Computed values

Calculations on AgCu₄ (100) (space group P4/nmm, no. 129) (10.8 Å thick film) with GGA-PBEsol yield a work function of 4.49 eV.